Simulation summary

- BaSrPt2As2 (P-3m1), K substituting for Ba, 1 in 4: DFT-PBEsol (remark: doubtful) near-Fermi-level density of states (DOS, window half-width ≈ 0.4 eV) 0.545 states/eV per atom